Calculated properties

Compound	Space group	Case	Functional	Remark	Result
IrO2	P42/mnm	Sn solute, element-rich limits at μi = μi(pure element) or where a vacancy formation energy reaches zero, other compounds neglected	PBEsol on r2SCAN geometries	the same calculation in r2SCAN missed its lab check; this route is in doubt	activation energy for Ir-vacancy-mediated diffusion at equilibrium under Ir-rich conditions, referenced to the most stable site 7.68 eV; Q (V_Ir mechanism, equilibrium, O-rich, from the most stable site) 5.02 eV
non-crystalline In–Ga–Zn oxide with [In]:[Ga]:[Zn] = 2:3:1	-	O atom (bonded to 1 In, 2 Ga and 1 Zn; 3.41 Å from the defect) at interstitial H (charge +1; as a hydroxyl; nearest metals Zn at 2.5 Å, In at 2.7 Å, Zn at 2.7 Å, In at 2.8 Å and Ga at 3.1 Å)	r2SCAN	not checked against measurements; a learned potential made the glass; includes a lasting rearrangement of the glass; without the cell's charged background, about 0.2 eV higher per unit of positive charge; with the core hole its sign may differ	initial-state oxygen 1s core-electron binding energy minus its mean value in the film without defects -0.55 eV; defect-induced initial-state shift in the O 1s binding energy of the same atom 0.08 eV
α-cristobalite SiO2(101) with 4.9 single silanols per nm²	-	band of the Si-O stretch of OH bonded to Si (mixed with the bend of OH bonded to Si; motion of the slab's own bonds; the lower in wavenumber of 2 such; 2 modes per cell) at the reacting site before the step O-SiMe3* + SiH2(NEt2)2 → O-SiH2(NEt2)* + SiMe3(NEt2) (earlier: SiMe3(NMe2) binds at O-H and loses NMe2 as HNMe2), 1.6 nm² cell	PBEsol	such values missed their lab check in r2SCAN+rVV10	intensity-weighted band center in the harmonic approximation 884 cm^-1
Al(CH3)(N(CH3)2) adsorbed on Al-terminated D0₂₃-ZrAl3(110)	-	-	rev-vdW-DF2	this method missed its lab check	formation energy relative to Al(s), CH4(g), NH3(g) and H2(g) 0.48 eV
O-terminated TiN(111) (1 ML of O on the sites of the next N layer, with H on one third of the O atoms)	-	Cl atom (in Cl3Ti; bonded to Ti; one of 3 alike) of the adsorbed product of the step O-H* + TiCl4 → O-TiCl3* + HCl, coverage = 1.08/nm2	r2SCAN+rVV10	an idealized termination; the product may have lower forms	Cl–Ti bond length 2.22 angstrom; height h above the top non-H atom of the adsorbate-free slab 2.6 angstrom
monoclinic ZrO2	P21/c	C on O's site next to Nb on Zr's site, charge -1, on the O site with 4 Zr at 2.15 to 2.27 Å, atom: C with 1 Nb at 1.93 Å and 3 Zr at 2.20 to 2.28 Å, part of the defect	r2SCAN ΔSCF	such values missed their lab check; less sure, as charge may have moved towards the hole	C 1s core-level binding energy shift relative to interstitial C in charge state +4 -11.21 eV; final-state contribution to the C 1s core-level shift relative to interstitial C in charge state +4 -1.62 eV
alpha-Al2O3	R-3c	Y(Al)–La(Al) complex, charge -1, spin 1/2, about C1 symmetry, nucleus: O with 2 Al at 1.78 to 1.93 Å, 1 Y at 2.08 Å and 1 La at 2.34 Å, 2.08 Å from the atom with the most spin	DD-PBE0 on HSE06 geometries	-	isotropic hyperfine interaction with the oxygen-17 nucleus -0.20 MHz; anisotropic part b of the ¹⁷O hyperfine interaction (A∥ = a_iso + 2b) -3.57 MHz; oxygen-17 quadrupole coupling constant (QCC) -4.43 MHz; N↑ − N↓ in the atom's Voronoi cell 0.067 electrons
cubic Y2O3	Ia-3	Si(Y)–F(O) complex, ground-state structure at each charge state q	r2SCAN	not checked against measurements	relaxation volume ΔV_rel of the 0 charge state -2.3 Å^3; minimum dE_f/dε over defect orientations for biaxial tensile strain in the (001) plane, charge state 0 2 meV/%; max. slope of formation energy vs. (001) biaxial tensile strain across orientational variants of the defect, charge 0 44 meV/%; lowest slope of formation energy vs. tensile strain among defect orientations, uniaxial stress along [110], charge 0 -61 meV/%; strain derivative of the defect formation energy for uniaxial stress along [110] (tensile strain positive), charge state 0, maximum over defect orientations 96 meV/%
gaseous NbCl5(SMe2)	-	name: pentachloro(dimethyl sulfide)niobium	PBE0-D3(BJ)//ωB97X-D3(BJ)	not checked against measurements; DFT may falsely share the charge between the ion's pieces	AIE (cation is a loosely bound fragment complex) 8.66 eV
rutile SnO2	-	Mg(Sn) center, q = -1, spin 1/2, defects at 1×10²⁶ m⁻³, phonon-electron scattering omitted, mean over crystal directions	PBEsol (partly with r2SCAN force constants) + T-matrix and Boltzmann transport	the same calculation in r2SCAN missed its lab check on dopants that give free carriers; the defect's scattering is probably a little low; leaves out scattering by the defect's spin or reorientation; the change in the bonds probably reaches beyond the atoms calculated; sensitive to a small gap between the defect's levels	thermal conductivity (lattice part, 200 K) 38.5 W m-1 K-1; thermal conductivity (lattice part, 400 K) 20.6 W m-1 K-1; thermal conductivity (lattice part, 600 K) 14.1 W m-1 K-1
AlTi2C	P63/mmc	vacancy-mediated migration of Li, substituting for Al, as a complex with a vacant Al site	RPBE on r2SCAN geometries	the same calculation in r2SCAN missed its lab check; a structure wasn't relaxed in its final electronic state; diffusion in real samples may be far faster	activation energy of diffusion with equilibrium vacancies, referenced to bulk Al 3.52 eV
RuH2(PF3)4(ads) → RuH2(PF3)3(ads) + PF3(ads) on RuAl(100) (Al termination, Al precoverage 14.9 nm⁻²)	-	1.61 nm² surface supercell	optB88-vdW//rev-vdW-DF2	the same calculation in rev-vdW-DF2 missed its lab check on clean surfaces' barriers; the layer is metastable; the clean surface's value is doubtful	change in apparent activation energy relative to the clean surface, both measured from the gas phase 0.88 eV